Relaxed structures from a DFT study of interstitial H in amorphous SnO2

They can include metastable forms and reference structures, such as a clean host or a free molecule. Learned potentials proposed many of the starting structures, and made any amorphous part.

A periodic cell (HO104Sn52, charge -1), relaxed in r2SCAN:
157
Lattice="12.6305 0 0 0 12.6305 0 0 0 12.6305" pbc="T T T"
Sn 8.602 5.95 0.048
Sn 2.404 12.279 0.005
O 1.199 1.304 0.14
Sn 12.092 4.595 0.104
Sn 4.495 6.462 0.143
O 9.885 7.775 0.15
O 3.86 1.121 0.304
Sn 2.742 2.883 0.308
O 6.252 11.781 0.409
O 0.582 11.231 0.48
Sn 8.967 12.043 0.837
Sn 5.815 1.046 0.896
O 6.766 5.534 0.947
Sn 1.181 7.727 0.943
O 1.177 4.019 1.001
O 3.746 4.745 1.106
O 5.881 3.051 1.161
O 12.275 6.37 1.151
O 2.372 9.343 1.411
O 5.128 9.611 1.372
O 11.39 3.617 1.719
O 9.654 5.766 1.7
O 8.044 10.55 1.775
O 7.782 0.749 1.917
O 4.704 7.065 2.006
Sn 10.777 7.498 1.982
O 12.332 8.882 2.032
O 2.443 11.916 2.113
O 2.626 2.319 2.312
Sn 6.097 10.975 2.443
O 10.335 11.795 2.353
O 8.524 3.573 2.459
O 2.158 7.014 2.49
Sn 1.042 10.447 2.54
Sn 6.673 4.348 2.604
O 5.101 0.169 2.682
Sn 0.662 3.073 2.745
Sn 3.727 8.662 2.84
O 9.254 8.504 2.864
Sn 3.337 5.525 2.966
O 0.36 1.167 3.086
Sn 10.315 4.457 3.215
Sn 3.168 0.72 3.355
O 10.255 1.848 3.505
Sn 9.227 10.442 3.521
Sn 8.333 1.877 3.583
Sn 11.368 0.281 3.849
O 2.068 4.272 3.833
O 5.099 4.894 3.755
O 6.515 2.587 3.911
O 7.464 6.033 3.87
O 10.614 6.497 3.87
O 4.974 9.951 3.902
O 2.101 9.344 3.978
O 12.159 4.059 4.116
O 7.356 10.998 4.11
O 12.547 11.197 4.057
O 3.965 7.231 4.43
Sn 8.9 7.38 4.619
O 4.045 1.915 4.772
Sn 5.78 6.552 4.848
O 9.385 4.098 4.909
O 9.911 11.767 4.935
O 2.398 12.307 4.905
O 1.193 6.603 4.961
O 6.935 8.192 5.248
O 9.394 9.29 5.229
O 7.967 1.17 5.492
Sn 0.904 4.775 5.49
Sn 6.32 10.125 5.589
O 5.451 12.097 5.582
O 12.032 0.702 5.733
Sn 5.913 1.469 5.658
Sn 1.555 8.364 5.699
O 1.317 2.712 5.941
Sn 0.527 11.721 6.089
Sn 3.627 11.559 6.332
O 9.025 6.414 6.401
O 1.888 10.313 6.433
Sn 3.26 2.76 6.522
O 2.77 4.785 6.546
O 12.439 8.389 6.53
O 5.308 3.124 6.672
Sn 10.057 4.46 6.718
O 5.542 5.873 6.689
Sn 9.676 10.691 6.733
O 4.737 9.831 6.777
O 12.126 4.374 6.895
O 10.457 2.455 7.014
O 3.795 0.844 7.129
O 11.624 10.902 7.145
Sn 12.486 2.082 7.235
O 2.848 7.904 7.202
O 7.61 10.588 7.156
O 8.169 3.627 7.317
Sn 8.702 1.607 7.394
O 1.091 0.36 7.635
O 6.756 1.17 7.741
Sn 3.702 6.172 7.705
O 10.021 8.873 7.785
O 9.551 12.469 7.922
Sn 6.395 4.335 7.967
Sn 8.852 7.213 8.236
Sn 12.017 9.15 8.314
O 3.288 11.256 8.334
O 2.525 2.602 8.489
O 10.12 5.427 8.512
Sn 3.819 9.318 8.621
O 4.528 4.636 8.749
Sn 2.761 0.481 8.894
O 7.313 5.9 8.91
O 4.761 7.499 8.864
O 7.382 8.438 8.944
H 0.666 10.06 9.009
O 12.254 2.242 9.183
O 12.55 7.292 9.157
Sn 7.217 10.439 9.255
O 2.375 5.811 9.365
O 9.226 1.847 9.621
Sn 6.203 1.242 9.707
O 6.525 3.241 9.718
O 9.186 10.52 9.708
O 5.311 10.171 9.787
Sn 2.971 3.949 9.876
O 2.452 8.894 9.921
O 7.445 12.343 9.93
O 4.34 0.921 9.985
Sn 11.21 6.081 10.03
O 9.733 7.412 10.042
Sn 9.626 12.461 10.019
Sn 6.253 7.179 10.169
O 11.212 9.4 10.387
Sn 1.498 7.305 10.496
O 1.701 0.088 10.558
O 11.583 12.381 10.725
Sn 0.272 1.509 10.909
O 1.613 3.172 11.111
O 0.188 5.614 11.117
O 5.478 5.569 11.238
Sn 9.247 9.015 11.299
Sn 9.535 2.727 11.378
O 7.351 9.89 11.372
O 4.1 3.436 11.465
O 7.726 7.276 11.533
O 10.306 5.056 11.615
O 5.076 8.087 11.645
O 6.53 1.678 11.711
Sn 12.062 10.508 11.707
O 11.474 2.74 11.79
Sn 6.106 3.692 11.773
O 3.596 10.977 11.83
O 0.49 8.543 11.882
O 9.306 0.733 11.987
O 8.125 3.96 11.986
Sn 5.349 10.103 12.008
O 2.528 6.801 12.223
O 10.073 10.647 12.408

A periodic cell (HO104Sn52, charge -1), relaxed in HSE06:
157
Lattice="12.6305 0 0 0 12.6305 0 0 0 12.6305" pbc="T T T"
Sn 2.395 12.278 0.002
O 1.196 1.296 0.115
Sn 12.069 4.615 0.114
Sn 8.609 5.949 0.058
Sn 4.459 6.46 0.114
O 9.852 7.798 0.175
O 3.848 1.126 0.303
Sn 2.73 2.879 0.298
O 6.232 11.776 0.415
O 0.59 11.216 0.463
Sn 5.803 1.039 0.879
Sn 1.175 7.739 0.944
Sn 8.972 12.042 0.861
O 1.152 3.993 0.984
O 6.809 5.518 0.961
O 5.902 3.042 1.145
O 3.728 4.741 1.087
O 12.267 6.391 1.145
O 2.374 9.34 1.432
O 5.134 9.605 1.365
O 11.379 3.641 1.729
O 9.662 5.78 1.707
O 8.031 10.569 1.793
O 7.782 0.757 1.905
O 4.686 7.062 1.96
Sn 10.773 7.513 1.984
O 12.34 8.887 2.035
O 2.417 11.931 2.108
O 2.607 2.303 2.305
Sn 6.084 10.97 2.436
O 10.317 11.794 2.377
O 8.533 3.587 2.501
O 2.161 7.003 2.471
Sn 6.685 4.341 2.592
Sn 1.056 10.442 2.556
O 5.091 0.162 2.662
Sn 0.659 3.082 2.738
Sn 3.731 8.648 2.833
Sn 3.35 5.527 2.944
O 9.277 8.527 2.888
O 0.319 1.193 3.075
Sn 10.326 4.487 3.229
Sn 3.178 0.721 3.348
O 10.233 1.827 3.531
Sn 9.206 10.448 3.539
Sn 8.323 1.871 3.569
O 5.12 4.908 3.717
O 2.08 4.284 3.816
Sn 11.364 0.281 3.855
O 6.514 2.577 3.899
O 7.475 6.046 3.891
O 10.606 6.521 3.865
O 4.972 9.944 3.884
O 2.1 9.316 3.979
O 12.183 4.087 4.097
O 7.337 10.995 4.111
O 12.564 11.217 4.053
O 3.992 7.213 4.387
Sn 8.899 7.386 4.631
O 4.048 1.908 4.779
Sn 5.79 6.544 4.848
O 9.433 4.131 4.931
O 9.914 11.751 4.944
O 2.421 12.304 4.888
O 1.21 6.597 5.003
O 6.915 8.196 5.248
O 9.359 9.295 5.244
O 7.961 1.196 5.49
Sn 0.924 4.764 5.484
Sn 5.915 1.472 5.65
Sn 6.316 10.125 5.59
O 5.452 12.105 5.59
O 12.04 0.702 5.731
Sn 1.565 8.363 5.709
O 1.331 2.715 5.952
Sn 0.522 11.72 6.094
Sn 3.626 11.568 6.328
O 9.039 6.438 6.416
O 1.887 10.325 6.406
Sn 3.269 2.752 6.531
O 2.776 4.771 6.564
O 12.467 8.388 6.558
O 5.313 3.108 6.68
Sn 10.071 4.459 6.743
O 5.532 5.853 6.674
Sn 9.67 10.688 6.737
O 4.736 9.852 6.769
O 12.133 4.347 6.871
O 10.458 2.454 7.042
O 3.783 0.837 7.126
O 11.619 10.893 7.127
Sn 12.49 2.084 7.224
O 2.891 7.9 7.173
O 7.606 10.574 7.164
O 8.178 3.629 7.332
Sn 8.704 1.606 7.387
O 1.099 0.364 7.617
O 6.77 1.182 7.744
Sn 3.708 6.167 7.71
O 10.025 8.886 7.797
O 9.538 12.463 7.922
Sn 6.398 4.33 7.968
Sn 8.856 7.219 8.243
Sn 12.01 9.149 8.319
O 3.277 11.245 8.319
O 2.562 2.595 8.496
O 10.144 5.449 8.515
Sn 3.832 9.314 8.61
O 4.538 4.643 8.753
Sn 2.763 0.471 8.888
O 7.306 5.905 8.894
O 4.774 7.496 8.859
O 7.389 8.432 8.954
H 0.623 10.077 9.03
O 12.29 2.231 9.167
O 12.534 7.302 9.183
Sn 7.217 10.428 9.262
O 2.389 5.808 9.379
O 9.231 1.826 9.638
Sn 6.206 1.234 9.697
O 6.514 3.231 9.715
O 9.174 10.521 9.733
O 5.313 10.162 9.782
Sn 2.98 3.946 9.873
O 2.442 8.867 9.868
O 7.439 12.334 9.914
O 4.357 0.884 9.956
O 9.732 7.43 10.041
Sn 9.615 12.452 10.013
Sn 11.197 6.099 10.055
Sn 6.261 7.171 10.171
O 11.196 9.403 10.425
O 1.698 0.106 10.543
Sn 1.488 7.307 10.496
O 11.563 12.391 10.733
Sn 0.275 1.522 10.9
O 1.628 3.165 11.103
O 0.173 5.61 11.12
O 5.496 5.564 11.261
Sn 9.241 9.018 11.312
Sn 9.519 2.676 11.4
O 7.338 9.87 11.371
O 4.102 3.437 11.461
O 7.736 7.248 11.521
O 10.306 5.108 11.647
O 5.08 8.077 11.635
O 6.517 1.671 11.7
Sn 12.036 10.528 11.718
O 11.454 2.761 11.769
Sn 6.112 3.681 11.765
O 0.506 8.544 11.882
O 3.601 10.982 11.853
O 9.289 0.711 11.997
O 8.141 3.942 11.967
Sn 5.343 10.092 12.009
O 2.518 6.814 12.214
O 10.06 10.656 12.426

A periodic cell (HO104Sn52, charge +1), relaxed in r2SCAN:
157
Lattice="12.6305 0 0 0 12.6305 0 0 0 12.6305" pbc="T T T"
Sn 12.034 4.613 0.128
Sn 8.587 5.918 0.139
Sn 4.427 6.464 0.135
O 1.145 1.359 0.161
O 3.824 1.121 0.269
Sn 2.706 2.907 0.273
O 9.775 7.753 0.275
O 0.572 11.225 0.413
O 6.11 11.756 0.408
Sn 9.047 12.002 0.831
Sn 5.785 1.043 0.864
Sn 1.106 7.765 0.896
O 1.144 4.051 0.981
O 6.776 5.53 0.986
O 5.869 3.047 1.141
O 3.696 4.765 1.074
O 12.245 6.389 1.156
O 2.322 9.358 1.342
O 5.064 9.634 1.396
O 11.377 3.601 1.738
O 8.056 10.527 1.691
O 9.66 5.738 1.784
O 7.775 0.68 1.901
O 4.697 7.067 1.986
O 12.306 8.889 2.037
O 2.441 11.928 2.04
Sn 10.768 7.477 2.063
O 2.636 2.383 2.274
O 10.388 11.739 2.324
O 2.157 7.056 2.418
Sn 6.081 11.006 2.432
O 8.505 3.551 2.47
Sn 1.011 10.482 2.464
Sn 6.653 4.335 2.623
O 5.084 0.204 2.666
Sn 0.639 3.088 2.723
Sn 3.719 8.687 2.77
O 9.196 8.464 2.88
Sn 3.278 5.535 2.95
O 0.396 1.176 3.1
Sn 3.142 0.766 3.259
Sn 10.304 4.427 3.258
Sn 8.329 1.833 3.537
O 10.257 1.818 3.473
Sn 9.242 10.4 3.486
O 5.051 4.907 3.739
Sn 11.392 0.276 3.844
O 2.047 4.253 3.831
O 6.51 2.572 3.901
O 7.431 6.025 3.904
O 10.617 6.507 3.942
O 2.136 9.417 3.931
O 4.916 10.027 3.96
O 7.373 10.938 4.047
O 12.57 11.193 4.032
O 12.147 4.043 4.13
O 3.935 7.286 4.399
Sn 8.873 7.352 4.657
O 4.03 1.855 4.792
Sn 5.736 6.553 4.845
O 2.36 12.319 4.773
O 9.368 4.11 4.946
O 1.272 6.573 4.881
O 9.918 11.746 4.892
O 9.382 9.277 5.218
O 6.888 8.19 5.286
O 8.015 1.181 5.472
Sn 0.88 4.778 5.494
O 5.556 12.141 5.469
Sn 5.971 1.498 5.631
Sn 1.78 8.314 5.58
Sn 6.377 10.135 5.599
O 12.026 0.654 5.74
O 1.285 2.707 5.962
Sn 3.709 11.572 6.03
Sn 0.605 11.712 6.045
Sn 3.247 2.716 6.485
O 2.771 4.749 6.53
O 9.004 6.423 6.457
O 0.094 8.298 6.525
O 2.079 10.381 6.492
O 5.283 3.053 6.723
O 5.544 5.826 6.677
Sn 9.734 10.681 6.683
Sn 10.045 4.495 6.756
O 12.096 4.454 6.903
O 4.799 10.078 6.918
O 10.473 2.468 7.019
O 3.094 7.894 7.037
O 11.737 10.745 6.989
O 3.742 0.628 7.121
Sn 12.47 2.041 7.235
O 7.665 10.564 7.162
O 8.189 3.61 7.349
Sn 8.745 1.577 7.393
O 1.068 0.326 7.631
O 6.803 1.132 7.717
Sn 3.717 6.11 7.694
O 10.051 8.847 7.716
O 9.642 12.405 7.902
Sn 6.416 4.319 7.976
Sn 12.035 9.03 8.164
Sn 8.87 7.239 8.301
O 2.587 2.551 8.446
O 10.074 5.506 8.597
Sn 3.815 9.248 8.557
O 4.553 4.619 8.772
Sn 2.722 0.48 8.874
O 7.309 5.899 8.934
O 4.725 7.449 8.898
O 7.378 8.419 8.982
O 3.02 11.101 8.993
O 12.284 2.267 9.169
O 12.468 7.288 9.152
O 2.345 5.755 9.305
Sn 7.242 10.407 9.26
O 9.226 1.76 9.604
O 2.218 8.769 9.587
Sn 6.229 1.2 9.677
O 6.543 3.207 9.713
O 12.121 10.262 9.658
Sn 2.974 3.91 9.845
O 5.315 10.095 9.764
O 9.243 10.399 9.839
O 4.368 0.849 9.921
O 7.491 12.293 9.884
H 3.108 11.025 9.988
Sn 9.686 12.374 9.992
Sn 11.14 6.144 10.133
O 9.897 7.71 10.093
Sn 6.222 7.144 10.181
Sn 1.444 7.223 10.441
O 1.684 0.194 10.579
Sn 0.213 1.561 10.931
O 11.528 12.508 10.873
O 1.597 3.197 11.085
O 0.161 5.612 11.115
O 5.465 5.56 11.274
Sn 9.442 2.61 11.384
O 4.096 3.406 11.438
O 7.257 9.914 11.43
O 7.747 7.209 11.5
Sn 9.015 8.952 11.498
Sn 12.126 10.49 11.566
O 6.546 1.648 11.69
O 10.276 5.191 11.71
O 5.048 8.082 11.653
O 3.477 10.948 11.7
O 11.377 2.809 11.753
Sn 6.098 3.669 11.75
O 0.289 8.512 11.794
O 9.229 0.647 11.97
O 8.127 3.94 11.979
Sn 5.256 10.107 11.998
O 2.471 6.882 12.178
O 10.18 10.495 12.33
Sn 2.348 12.32 12.593

A periodic cell (HO104Sn52, charge +1), relaxed in HSE06:
157
Lattice="12.6305 0 0 0 12.6305 0 0 0 12.6305" pbc="T T T"
O 1.147 1.347 0.134
Sn 12.021 4.624 0.133
Sn 8.595 5.915 0.141
Sn 4.394 6.459 0.105
O 3.815 1.123 0.27
Sn 2.694 2.897 0.261
O 9.745 7.766 0.291
O 0.584 11.206 0.399
O 6.093 11.749 0.416
Sn 5.776 1.034 0.849
Sn 9.049 11.999 0.849
Sn 1.105 7.77 0.907
O 1.123 4.024 0.964
O 6.816 5.519 0.999
O 5.892 3.037 1.123
O 3.68 4.762 1.054
O 12.239 6.405 1.146
O 2.325 9.35 1.37
O 5.066 9.624 1.389
O 11.373 3.626 1.748
O 8.045 10.545 1.707
O 9.673 5.745 1.78
O 7.78 0.69 1.89
O 4.674 7.062 1.941
O 12.317 8.889 2.044
O 2.417 11.941 2.034
Sn 10.765 7.488 2.058
O 2.618 2.368 2.267
O 10.369 11.735 2.342
O 2.153 7.04 2.418
Sn 6.068 10.996 2.425
O 8.515 3.565 2.509
Sn 1.027 10.476 2.48
O 5.076 0.195 2.648
Sn 6.665 4.327 2.608
Sn 0.637 3.098 2.718
Sn 3.723 8.669 2.773
Sn 3.299 5.537 2.926
O 9.227 8.49 2.901
O 0.359 1.201 3.09
Sn 3.152 0.765 3.25
Sn 10.315 4.456 3.268
Sn 8.323 1.83 3.526
O 10.238 1.796 3.486
Sn 9.22 10.41 3.502
O 5.079 4.919 3.702
Sn 11.391 0.277 3.846
O 2.057 4.275 3.811
O 6.508 2.559 3.884
O 7.446 6.044 3.921
O 10.606 6.526 3.929
O 2.139 9.389 3.943
O 4.922 10.012 3.937
O 7.351 10.937 4.048
O 12.585 11.211 4.031
O 12.169 4.07 4.113
O 3.963 7.26 4.364
Sn 8.876 7.362 4.666
O 4.03 1.851 4.798
Sn 5.75 6.545 4.846
O 2.376 12.321 4.754
O 1.268 6.576 4.948
O 9.921 11.733 4.899
O 9.413 4.133 4.962
O 9.345 9.286 5.232
O 6.867 8.194 5.293
O 8.005 1.209 5.471
Sn 0.899 4.767 5.489
O 5.545 12.147 5.477
Sn 5.969 1.501 5.615
Sn 1.771 8.322 5.602
Sn 6.359 10.132 5.597
O 12.033 0.662 5.735
O 1.299 2.711 5.973
Sn 3.696 11.59 6.033
Sn 0.587 11.714 6.057
Sn 3.256 2.711 6.495
O 2.776 4.737 6.547
O 9.027 6.443 6.466
O 0.1 8.355 6.55
O 2.069 10.408 6.473
O 5.29 3.041 6.721
O 5.533 5.805 6.663
Sn 9.714 10.685 6.686
Sn 10.056 4.494 6.772
O 12.102 4.42 6.883
O 4.775 10.083 6.896
O 10.469 2.467 7.049
O 3.101 7.892 7.034
O 11.712 10.764 7.005
O 3.725 0.629 7.121
Sn 12.472 2.052 7.227
O 7.646 10.552 7.167
Sn 8.739 1.582 7.389
O 8.195 3.618 7.36
O 1.073 0.336 7.617
O 6.812 1.148 7.721
Sn 3.721 6.108 7.695
O 10.039 8.861 7.728
O 9.609 12.403 7.903
Sn 6.415 4.313 7.975
Sn 12.007 9.046 8.177
Sn 8.872 7.24 8.305
O 2.615 2.546 8.451
O 10.095 5.529 8.596
Sn 3.835 9.24 8.556
O 4.557 4.622 8.769
Sn 2.719 0.473 8.872
O 7.303 5.902 8.916
O 4.754 7.446 8.875
O 7.395 8.413 9.005
O 3.026 11.092 8.986
O 12.314 2.257 9.158
O 12.462 7.312 9.169
O 2.364 5.757 9.324
Sn 7.243 10.399 9.265
O 9.225 1.747 9.622
O 2.27 8.743 9.606
Sn 6.229 1.193 9.668
O 6.53 3.198 9.708
O 12.148 10.243 9.681
Sn 2.981 3.907 9.842
O 5.323 10.085 9.755
O 4.378 0.829 9.891
O 9.232 10.407 9.859
O 7.481 12.285 9.873
H 3.108 11.016 9.974
Sn 9.673 12.372 9.988
Sn 11.139 6.163 10.144
O 9.896 7.718 10.097
Sn 6.229 7.133 10.18
Sn 1.438 7.23 10.444
O 1.684 0.198 10.568
Sn 0.212 1.559 10.922
O 11.513 12.509 10.86
O 1.609 3.187 11.075
O 0.149 5.618 11.115
O 5.485 5.554 11.293
Sn 9.44 2.574 11.4
O 4.096 3.411 11.436
O 7.246 9.899 11.432
O 7.757 7.19 11.49
Sn 9.002 8.947 11.501
O 5.051 8.069 11.638
Sn 12.113 10.487 11.577
O 6.53 1.638 11.679
O 11.366 2.816 11.746
Sn 6.104 3.655 11.74
O 10.282 5.221 11.72
O 3.49 10.955 11.711
O 0.3 8.516 11.807
O 9.224 0.625 11.982
O 8.141 3.919 11.963
Sn 5.251 10.093 12.001
O 2.458 6.894 12.178
O 10.176 10.486 12.332
Sn 2.344 12.314 12.588

A periodic cell (HO104Sn52, charge +1), relaxed in r2SCAN:
157
Lattice="12.6305 0 0 0 12.6305 0 0 0 12.6305" pbc="T T T"
Sn 12.051 4.599 0.128
Sn 4.418 6.476 0.14
Sn 2.416 12.186 0.146
Sn 8.593 5.894 0.153
O 3.856 1.066 0.314
Sn 2.736 2.837 0.275
O 9.782 7.722 0.298
O 6.171 11.754 0.41
O 0.563 11.192 0.476
Sn 9.006 11.991 0.849
Sn 5.814 1.026 0.912
O 1.139 3.931 0.941
Sn 1.1 7.749 0.915
O 6.772 5.467 0.976
O 3.684 4.763 1.075
O 5.844 3.028 1.184
O 12.26 6.356 1.181
O 2.306 9.354 1.35
O 5.037 9.635 1.345
O 11.381 3.595 1.743
O 8.061 10.48 1.702
O 9.655 5.704 1.801
O 7.775 0.671 1.93
O 4.731 7.063 1.989
Sn 10.766 7.435 2.093
O 12.294 8.852 2.066
O 2.441 11.882 2.172
O 2.59 2.279 2.272
O 10.356 11.737 2.337
O 2.188 7.038 2.401
Sn 6.093 10.947 2.42
O 8.498 3.514 2.498
Sn 0.993 10.423 2.529
O 5.1 0.149 2.691
Sn 0.642 3.06 2.738
Sn 6.658 4.306 2.659
Sn 3.718 8.662 2.778
O 9.207 8.448 2.905
O 0.327 1.144 3.027
Sn 3.311 5.53 2.96
Sn 10.292 4.378 3.276
Sn 3.202 0.734 3.356
O 10.223 1.835 3.53
Sn 9.238 10.387 3.511
Sn 8.297 1.804 3.598
Sn 11.358 0.277 3.838
O 2.038 4.265 3.801
O 5.062 4.886 3.761
O 6.495 2.54 3.937
O 7.441 5.995 3.911
O 2.124 9.361 3.931
O 5.001 9.915 3.881
O 10.615 6.476 3.959
O 12.547 11.195 4.047
O 12.143 4.01 4.142
O 7.378 10.968 4.062
O 3.935 7.236 4.406
O 4.054 1.958 4.738
Sn 8.881 7.34 4.678
Sn 5.752 6.551 4.85
O 1.204 6.605 4.854
O 9.905 11.761 4.905
O 2.424 12.315 4.901
O 9.362 4.123 4.981
O 9.414 9.278 5.241
O 6.94 8.174 5.258
O 7.965 1.154 5.534
Sn 0.874 4.804 5.474
O 5.488 12.075 5.549
Sn 1.672 8.331 5.631
Sn 6.358 10.11 5.576
O 12.032 0.687 5.718
Sn 5.904 1.454 5.712
O 1.315 2.749 5.926
Sn 0.598 11.737 6.018
Sn 3.67 11.532 6.29
O 1.917 10.286 6.41
Sn 3.278 2.821 6.454
O 2.773 4.825 6.509
O 9.024 6.435 6.488
O 12.582 8.255 6.544
O 5.331 3.152 6.674
O 5.557 5.891 6.706
Sn 9.712 10.707 6.696
Sn 10.05 4.5 6.786
O 4.773 9.822 6.767
O 12.113 4.42 6.909
O 3.893 0.877 7.041
O 10.465 2.469 7.026
O 11.716 10.816 7.033
Sn 12.487 2.085 7.189
O 2.919 7.901 7.152
O 7.647 10.564 7.17
Sn 8.726 1.599 7.419
O 8.206 3.632 7.411
O 1.158 0.381 7.554
Sn 3.724 6.175 7.698
O 6.774 1.171 7.777
O 10.036 8.904 7.78
O 9.604 12.424 7.931
Sn 6.414 4.34 7.995
Sn 12.026 9.103 8.183
Sn 8.89 7.256 8.327
O 3.32 11.291 8.29
O 2.581 2.624 8.438
O 10.125 5.547 8.615
Sn 3.828 9.339 8.599
Sn 2.85 0.555 8.769
O 4.543 4.663 8.77
O 4.726 7.513 8.905
O 7.322 5.913 8.952
O 7.399 8.431 9.024
O 12.253 2.212 9.132
O 12.496 7.377 9.205
O 2.362 5.816 9.346
Sn 7.269 10.421 9.269
O 9.224 1.784 9.639
Sn 6.217 1.225 9.737
O 2.278 8.955 9.722
O 12.34 10.339 9.693
O 6.509 3.235 9.752
O 5.324 10.181 9.776
H 0.994 11.895 9.811
Sn 2.978 3.956 9.863
O 9.274 10.427 9.879
O 7.48 12.307 9.92
O 4.333 0.899 10
Sn 9.664 12.405 10.018
O 9.92 7.728 10.128
Sn 11.183 6.177 10.162
Sn 6.218 7.147 10.187
O 1.531 12.589 10.264
Sn 1.491 7.324 10.44
Sn 0.201 1.542 10.88
O 11.522 12.501 10.899
O 1.614 3.117 11.049
O 0.194 5.622 11.132
O 5.446 5.565 11.278
Sn 9.466 2.62 11.418
O 7.266 9.907 11.431
O 4.093 3.407 11.458
O 7.748 7.19 11.519
Sn 9.003 8.93 11.535
O 5.053 8.088 11.644
Sn 12.098 10.456 11.63
O 6.543 1.664 11.73
O 10.292 5.166 11.706
O 3.487 10.957 11.734
O 11.412 2.781 11.763
Sn 6.098 3.692 11.812
O 0.259 8.505 11.825
O 9.235 0.648 12.001
O 8.138 3.927 12.008
Sn 5.261 10.118 11.982
O 2.472 6.915 12.182
O 10.176 10.463 12.373
O 1.258 1.197 12.604

A periodic cell (HO104Sn52, charge +1), relaxed in HSE06:
157
Lattice="12.6305 0 0 0 12.6305 0 0 0 12.6305" pbc="T T T"
Sn 12.035 4.613 0.134
Sn 4.387 6.47 0.113
Sn 8.598 5.894 0.152
Sn 2.416 12.185 0.164
O 3.849 1.074 0.321
Sn 2.725 2.831 0.265
O 9.748 7.742 0.313
O 6.146 11.749 0.422
O 0.574 11.179 0.471
Sn 5.808 1.022 0.901
O 1.117 3.904 0.926
Sn 1.099 7.755 0.923
Sn 9.013 11.99 0.87
O 6.811 5.46 0.989
O 3.666 4.76 1.056
O 5.871 3.023 1.165
O 12.251 6.376 1.168
O 5.046 9.622 1.344
O 2.309 9.347 1.376
O 8.05 10.502 1.718
O 11.377 3.621 1.751
O 9.665 5.716 1.794
O 7.778 0.683 1.92
O 4.705 7.057 1.946
Sn 10.759 7.449 2.085
O 12.302 8.851 2.072
O 2.421 11.893 2.178
O 2.572 2.265 2.268
O 2.182 7.023 2.397
Sn 6.079 10.944 2.416
O 10.341 11.73 2.356
O 8.511 3.531 2.533
Sn 1.006 10.412 2.547
Sn 6.672 4.305 2.644
O 5.09 0.145 2.676
Sn 0.639 3.069 2.732
Sn 3.722 8.647 2.779
Sn 3.326 5.529 2.937
O 9.231 8.473 2.925
O 0.291 1.17 3.022
Sn 10.302 4.413 3.283
Sn 3.209 0.738 3.357
O 10.206 1.808 3.539
Sn 9.219 10.395 3.528
Sn 8.292 1.808 3.587
O 5.085 4.898 3.722
Sn 11.358 0.276 3.844
O 2.047 4.279 3.784
O 6.495 2.535 3.922
O 7.452 6.006 3.928
O 10.601 6.496 3.945
O 2.122 9.33 3.938
O 4.996 9.912 3.868
O 12.565 11.212 4.046
O 12.164 4.039 4.122
O 7.358 10.961 4.062
O 3.965 7.216 4.367
O 4.056 1.953 4.748
Sn 8.878 7.35 4.685
Sn 5.762 6.54 4.85
O 1.212 6.604 4.911
O 9.912 11.743 4.914
O 2.439 12.32 4.893
O 9.407 4.141 4.993
O 6.922 8.175 5.256
O 9.379 9.284 5.255
O 7.96 1.183 5.53
Sn 0.891 4.793 5.469
Sn 6.352 10.108 5.576
O 5.488 12.085 5.557
O 12.037 0.688 5.717
Sn 5.907 1.459 5.7
Sn 1.672 8.336 5.651
O 1.325 2.754 5.94
Sn 0.594 11.739 6.025
Sn 3.669 11.542 6.288
O 1.922 10.302 6.385
Sn 3.285 2.812 6.466
O 2.778 4.809 6.53
O 9.041 6.454 6.495
O 12.604 8.282 6.582
O 5.335 3.136 6.682
O 5.545 5.869 6.692
Sn 9.705 10.703 6.703
Sn 10.058 4.5 6.8
O 4.771 9.842 6.761
O 12.113 4.398 6.884
O 3.882 0.871 7.04
O 11.708 10.819 7.039
O 10.462 2.469 7.054
O 2.955 7.897 7.131
Sn 12.487 2.089 7.18
O 7.64 10.55 7.177
Sn 8.725 1.601 7.415
O 8.21 3.636 7.418
O 1.164 0.386 7.536
Sn 3.729 6.169 7.702
O 6.786 1.183 7.779
O 10.034 8.912 7.791
O 9.584 12.42 7.93
Sn 6.414 4.334 7.995
Sn 12.011 9.114 8.201
Sn 8.891 7.258 8.33
O 3.316 11.282 8.279
O 2.612 2.614 8.446
O 10.137 5.565 8.614
Sn 3.84 9.334 8.591
Sn 2.85 0.544 8.762
O 4.548 4.665 8.773
O 7.312 5.918 8.934
O 4.744 7.51 8.894
O 7.41 8.426 9.04
O 12.29 2.213 9.118
O 12.484 7.393 9.229
Sn 7.262 10.413 9.273
O 2.377 5.814 9.364
Sn 6.219 1.217 9.726
O 9.224 1.765 9.656
O 6.499 3.224 9.747
O 2.298 8.921 9.701
O 12.335 10.325 9.715
O 5.324 10.167 9.775
H 0.977 11.918 9.797
Sn 2.983 3.95 9.86
O 9.254 10.431 9.893
O 7.471 12.299 9.905
O 4.346 0.875 9.971
Sn 9.655 12.396 10.012
O 9.913 7.733 10.131
Sn 11.175 6.189 10.172
Sn 6.223 7.139 10.187
O 1.519 12.608 10.237
Sn 1.483 7.324 10.441
Sn 0.195 1.55 10.872
O 11.51 12.513 10.884
O 1.623 3.111 11.043
O 0.177 5.626 11.134
O 5.466 5.559 11.3
Sn 9.456 2.578 11.433
O 7.255 9.894 11.434
O 4.091 3.41 11.456
O 7.754 7.176 11.508
Sn 8.991 8.928 11.533
O 5.053 8.076 11.634
Sn 12.095 10.456 11.642
O 6.531 1.654 11.719
O 10.295 5.202 11.721
O 11.393 2.791 11.753
Sn 6.103 3.677 11.799
O 0.275 8.517 11.836
O 3.496 10.964 11.768
O 9.228 0.623 12.012
O 8.151 3.91 11.99
Sn 5.257 10.104 11.988
O 2.46 6.927 12.178
O 10.175 10.462 12.365
O 1.265 1.186 12.575
